Calculations on LiMnAs(100) surface in P4/nmm (9.6 Å slab) with PET-OMat-S (machine-learned potential) (remark: not the ground state) yield a surface energy per unit area of 0.7 J/m^2.
With PET-MAD-S 1.6 (machine-learned potential), we obtain for Sn$_{2}$Sc$_{2}$Te$_{5}$ in Cm a cell volume per atom of 32 Å3/atom.
Calculations on KInS$_{2}$(11-20) surface in R-3m (5.9 Å slab) with DFT-r2SCAN yield an ionization potential of 4.8 eV.
With PW91, we obtain for CsOs$_{2}$O$_{6}$ in I4$_{1}$/amd a D(E) averaged from about 0.4 eV below to about 0.4 eV above E$_{F}$ of 0.601 states/eV per atom.
Calculations on CoCu$_{2}$(001) surface in I4/mmm (22.0 Å slab) with DFT-r2SCAN yield a work function φ of 4.5 eV.
With DFT-r2SCAN, we obtain for Hf$_{3}$As$_{2}$S$_{3}$ in P-62m a D(E) averaged from about 0.4 eV below to about 0.4 eV above E$_{F}$ of 0.135 states/eV per atom.
With DFT-HSE06, we obtain for half-Heusler yttrium platinum antimonide(110) surface (9.2 Å slab) an ionization potential of 3.7 eV.
Calculations on a Mn substitutional on Ti in β-titanium(III) chloride in P6$_{3}$/mcm (substituted fraction x = 1/6) with PET-OMat-S (machine-learned potential) (remark: doubtful: it includes the strain energy of another functional's geometry) yield a substitution energy of 2.1 eV.
Calculations on an Ag substitutional on Pd in C15 Laves phase BaPd$_{2}$ (substituted fraction x = 1/16) with DFT-r2SCAN yield a cell parameter a of 8.043 angstrom, an average bond length at the dopant site (6 nearest neighbors) of 2.837 angstrom and a relative change in volume per atom of 0.897 %.
Calculations on a neutral Ag vacancy in RbAgF3 in Pm-3m (35-atom cell, from the pure elements) with PET-MAD-S 1.6 (machine-learned potential) yield an E$_{form}$ of 2.0 eV.
Calculations on NiAs-type PtPb(10-10) surface (3.8 Å slab) with DFT-PBE yield a work function φ of 4.0 eV.
Calculations on a sheet of In$_{2}$SeS in C2/m (2L) with PBE0@PBE yield an ionization potential of 6.4 eV.
Calculations on KNa$_{2}$AsO$_{4}$(100) surface in I-42m (5.7 Å slab) with SevenNet-l3i5 (machine-learned potential) yield a surface energy per unit area of 0.4 J/m^2.
With DFT-PBE, we obtain for cristobalite-like GeSe2 in I-42d a calculated E$_{g}$^dir of 1.700 eV. In experiments on GeSe2 (P21/c), the band gap is 2.5 eV (crystalline).
Calculations on a neutral vacant Te site (site 2 of 3) in Ga$_{2}$TeSe in Cm (pure-element reservoirs, 36-atom supercell) with SevenNet-0 (machine-learned potential) (remark: doubtful: it includes the strain energy of another functional's geometry) yield an E$_{form}$ of 1.4 eV.
With DFT-r2SCAN, we obtain for GaAl2Sb3 in P3m1 a cell parameter a of 4.362 angstrom and a lattice constant c of 10.68 angstrom.